We ran r2SCAN-D4/SMD//B3LYP-D4 on Si-H bond oxidation by aqueous HO₂⁻ (SiGe cluster model Si(GeH₃)₃-H) (reactants plus 3 explicit H2O, etchant conc. 1 M, multistep oxidative route) (remark: this method missed its lab check) and found that its Gibbs free energy of association of the separated reactants into the reactant complex at 25 °C is 20.0 kJ mol⁻¹, its G(TS1) − G(separated reactants) for Si–O formation at 25 °C is 36.8 kJ mol⁻¹, its Gibbs free energy change for forming the intermediate adduct from the separated reactants at 25 °C is 15.9 kJ mol⁻¹, its ΔG(TS2) vs. separated reactants (H–O forming, Si–H and O–O breaking, 25 °C) is 46.2 kJ mol⁻¹ and its Gibbs free energy change from the separated reactants to the product complex at 25 °C is -409.0 kJ mol⁻¹.